DFT (r2SCAN) run on YSi (Cmcm, #63) finished: shear modulus = 66 GPa, Young's modulus of elasticity = 159 GPa
r²SCAN+rVV10 run on AgBa4AsSe2 (P4/mmm, #123) finished: shear modulus = 19 GPa, Young's modulus of elasticity = 49 GPa
r²SCAN+rVV10 run on NbSeS (Pnma, #62) finished: shear modulus = 28 GPa, Young's modulus of elasticity = 70 GPa
DFT (r2SCAN) run on IrCo2B (Pnma, #62) finished: shear modulus = 59 GPa, Young's modulus of elasticity = 164 GPa
r²SCAN+U+rVV10 run on plumbojarosite (PbFe6S4O28H12) finished: shear modulus = 39 GPa, Young's modulus of elasticity = 96 GPa
r²SCAN+U run on WCuBa2O6 (I4/mmm, #139) finished: shear modulus = 64 GPa, Young's modulus of elasticity = 166 GPa
DFT (r2SCAN) run on Sn2Ni21B6 (Fm-3m, #225) finished: shear modulus = 87 GPa, Young's modulus of elasticity = 233 GPa
DFT (r2SCAN) run on Ga4Y5 (Pnma, #62) finished: shear modulus = 36 GPa, Young's modulus of elasticity = 91 GPa
DFT (r2SCAN) run on Mn3Si (Fm-3m, #225) finished: shear modulus = 83 GPa, Young's modulus of elasticity = 217 GPa
r²SCAN+rVV10 run on Al3AgAs2Te2 (P-4m2, #115) finished: shear modulus = 25 GPa, Young's modulus of elasticity = 66 GPa
DFT (r2SCAN) run on CoGeTeO6 (P4_2nm, #102) finished: shear modulus = 106 GPa, Young's modulus of elasticity = 273 GPa
DFT (r2SCAN) run on GaV2 (P4/nmm, #129) finished: shear modulus = 64 GPa, Young's modulus of elasticity = 163 GPa
DFT (r2SCAN) run on Sc14K4Se21 (C2/m, #12) finished: shear modulus = 25 GPa, Young's modulus of elasticity = 62 GPa
r²SCAN+rVV10 run on Hf2HS (P4/nmm, #129) finished: shear modulus = 87 GPa, Young's modulus of elasticity = 212 GPa
DFT (r2SCAN) run on Er2SiO5 (P21/c) finished: shear modulus = 60 GPa, Young's modulus of elasticity = 159 GPa
DFT (r2SCAN) run on Al6Co17Fe9 (Fm-3m, #225) finished: shear modulus = 121 GPa, Young's modulus of elasticity = 302 GPa
r²SCAN+rVV10 run on rock-salt SnAs finished: shear modulus = 44 GPa, Young's modulus of elasticity = 111 GPa
DFT (r2SCAN) run on Rh3GaO6 (R3, #146) finished: shear modulus = 104 GPa, Young's modulus of elasticity = 273 GPa
r²SCAN+U run on La2NiSnO6 (P21/c) finished: shear modulus = 69 GPa, Young's modulus of elasticity = 181 GPa
DFT (r2SCAN) run on Ta4Ag3LiO12 (Pm, #6) finished: shear modulus = 73 GPa, Young's modulus of elasticity = 189 GPa
DFT (r2SCAN) run on TiMo3C4 (Pm) finished: shear modulus = 197 GPa, Young's modulus of elasticity = 493 GPa
DFT (r2SCAN) run on InLiO2 (Pmm2, #25) finished: shear modulus = 67 GPa, Young's modulus of elasticity = 169 GPa
DFT (r2SCAN) run on TaTi2O2N (C2/m, #12) finished: shear modulus = 133 GPa, Young's modulus of elasticity = 336 GPa
DFT (r2SCAN) run on Ni6AcLa2B6C3 (I4/mmm, #139) finished: shear modulus = 69 GPa, Young's modulus of elasticity = 182 GPa
DFT (r2SCAN) run on InCu2Tb (Fm-3m, #225) finished: shear modulus = 44 GPa, Young's modulus of elasticity = 114 GPa
DFT (r2SCAN) run on Ti3LiCN3 (Pm-3m, #221) finished: shear modulus = 199 GPa, Young's modulus of elasticity = 475 GPa
r²SCAN+rVV10 run on MgS (F-43m, #216) finished: shear modulus = 21 GPa, Young's modulus of elasticity = 56 GPa
DFT (r2SCAN) run on SrHfAs2O8 (C2/m, #12) finished: shear modulus = 38 GPa, Young's modulus of elasticity = 94 GPa
r²SCAN+rVV10 run on TaGe2 (P6222) finished: shear modulus = 121 GPa, Young's modulus of elasticity = 293 GPa
r²SCAN+rVV10 run on Re2MoAs7 (Fmm2, #42) finished: shear modulus = 119 GPa, Young's modulus of elasticity = 291 GPa
r²SCAN+rVV10 run on Sc9K2CsTe12 (P-3m1, #164) finished: shear modulus = 27 GPa, Young's modulus of elasticity = 67 GPa
DFT (r2SCAN) run on Ti3Hf3N5 (Cm, #8) finished: shear modulus = 142 GPa, Young's modulus of elasticity = 355 GPa